Computed values

Task: estimate the PET-OMat-S (machine-learned potential) result for CsK5P2 (P3m1) (on the lattice of RbK5P2).
Answer: stiffness matrix element C44 5.24 GPa, Poisson's ratio (Voigt–Reuss–Hill average) 0.333, longitudinal wave speed cL in a polycrystal 3.147 km s⁻¹, isotropic aggregate VS 1.575 km s⁻¹ and Debye temperature from elastic constants 157.6 K

Q: What does MACE-MPA-0 (machine-learned potential) give for CdCeCu2 (P63/mmc)?
A: The stiffness matrix element C44 is 27.30 GPa, the Poisson's ratio (Voigt–Reuss–Hill average) is 0.310, the longitudinal wave speed cL in a polycrystal is 3.538 km s⁻¹, the isotropic aggregate VS is 1.858 km s⁻¹ and the Debye temperature from elastic constants is 227.8 K.

Q: What does MACE-MPA-0 (machine-learned potential) give for As5GaIn4 (R-3m)?
A: The stiffness matrix element C44 is 36.09 GPa, the Poisson's ratio (Voigt–Reuss–Hill average) is 0.313, the longitudinal wave speed cL in a polycrystal is 3.902 km s⁻¹, the isotropic aggregate VS is 2.034 km s⁻¹ and the Debye temperature from elastic constants is 240.0 K.

Q: What does EAM (force field) give for Cu3FeTi4 (P4/mmm)?
A: The stiffness matrix element C44 is 86.68 GPa and the Poisson's ratio (Voigt–Reuss–Hill average) is 0.348.

Q: What does MACE-MPA-0 (machine-learned potential) give for MoNi2 (P6/mmm)?
A: The stiffness matrix element C44 is 59.98 GPa, the Poisson's ratio (Voigt–Reuss–Hill average) is 0.342, the longitudinal wave speed cL in a polycrystal is 6.321 km s⁻¹, the isotropic aggregate VS is 3.100 km s⁻¹ and the Debye temperature from elastic constants is 448.6 K.

Task: estimate the PET-OMat-S (machine-learned potential) result for Cu4Ru2NiAl9 (P4mm).
Answer: stiffness matrix element C44 50.32 GPa, Poisson's ratio (Voigt–Reuss–Hill average) 0.396, longitudinal wave speed cL in a polycrystal 5.347 km s⁻¹, isotropic aggregate VS 2.221 km s⁻¹ and Debye temperature from elastic constants 313.8 K

Q: What does PET-OMat-S (machine-learned potential) give for Ge2LaNiRu (P4/nmm)?
A: The stiffness matrix element C44 is 54.25 GPa, the Poisson's ratio (Voigt–Reuss–Hill average) is 0.318, the longitudinal wave speed cL in a polycrystal is 4.682 km s⁻¹, the isotropic aggregate VS is 2.419 km s⁻¹ and the Debye temperature from elastic constants is 307.3 K.

Q: What does MACE-MPA-0 (machine-learned potential) give for Au3InSn2 (P6/mmm) (remark: doubtful: it relaxed to a cell whose proportions differ from the given one's by over 8%)?
A: The stiffness matrix element C44 is 2.37 GPa and the Poisson's ratio (Voigt–Reuss–Hill average) is 0.441.

Q: What does PET-MAD-S 1.6 (machine-learned potential) give for Ga2Se6Zn3 (R3)?
A: The stiffness matrix element C44 is 22.92 GPa, the Poisson's ratio (Voigt–Reuss–Hill average) is 0.256, the longitudinal wave speed cL in a polycrystal is 3.924 km s⁻¹, the isotropic aggregate VS is 2.248 km s⁻¹ and the Debye temperature from elastic constants is 257.9 K.

Task: estimate the PET-OMat-S (machine-learned potential) result for Ge4Ni6Pt (P3m1).
Answer: stiffness matrix element C44 25.62 GPa, Poisson's ratio (Voigt–Reuss–Hill average) 0.414, longitudinal wave speed cL in a polycrystal 4.501 km s⁻¹, isotropic aggregate VS 1.722 km s⁻¹ and Debye temperature from elastic constants 244.6 K

Q: What does PET-OMat-S (machine-learned potential) give for AuPt4Ti5 (P4/mmm)?
A: The stiffness matrix element C44 is 93.67 GPa, the Poisson's ratio (Voigt–Reuss–Hill average) is 0.309, the longitudinal wave speed cL in a polycrystal is 4.616 km s⁻¹, the isotropic aggregate VS is 2.428 km s⁻¹ and the Debye temperature from elastic constants is 322.1 K.

Task: estimate the PET-OMat-S+D3(BJ) (machine-learned potential) result for AgSe2Y (P-421m).
Answer: stiffness matrix element C44 29.80 GPa, Poisson's ratio (Voigt–Reuss–Hill average) 0.278, longitudinal wave speed cL in a polycrystal 3.840 km s⁻¹, isotropic aggregate VS 2.130 km s⁻¹ and Debye temperature from elastic constants 246.7 K

Task: estimate the MACE-MPA-0 (machine-learned potential) result for CoNiAg2 (P-6m2).
Answer: stiffness matrix element C44 34.01 GPa, Poisson's ratio (Voigt–Reuss–Hill average) 0.338, longitudinal wave speed cL in a polycrystal 4.440 km s⁻¹, isotropic aggregate VS 2.199 km s⁻¹ and Debye temperature from elastic constants 300.3 K

Q: What does PET-OMat-S (machine-learned potential) give for NbTi3Zn8 (P3m1)?
A: The stiffness matrix element C44 is 58.68 GPa, the Poisson's ratio (Voigt–Reuss–Hill average) is 0.259, the longitudinal wave speed cL in a polycrystal is 5.201 km s⁻¹, the isotropic aggregate VS is 2.968 km s⁻¹ and the Debye temperature from elastic constants is 396.4 K.

Q: What does PET-MAD-S 1.6 (machine-learned potential) give for AlIrRhTi (I-4m2)?
A: The stiffness matrix element C44 is 98.22 GPa, the Poisson's ratio (Voigt–Reuss–Hill average) is 0.304, the longitudinal wave speed cL in a polycrystal is 5.448 km s⁻¹, the isotropic aggregate VS is 2.890 km s⁻¹ and the Debye temperature from elastic constants is 396.8 K.

Task: estimate the SevenNet-l3i5 (machine-learned potential) result for MgZn3S2Se2 (R3m).
Answer: stiffness matrix element C44 17.11 GPa, Poisson's ratio (Voigt–Reuss–Hill average) 0.341, longitudinal wave speed cL in a polycrystal 4.669 km s⁻¹, isotropic aggregate VS 2.291 km s⁻¹ and Debye temperature from elastic constants 270.8 K